Simulation summary

When S-site C (CS) in tungstenite (tungsten(IV) sulfide) [#194] (2H polytype, at the measured lattice, charge -2, C3v symmetry) is calculated with r2SCAN meta-GGA, the average C–W bond length over 3 bonds to the defect C is 2.028 Å and the net μ_spin is 0 Bohr magnetons.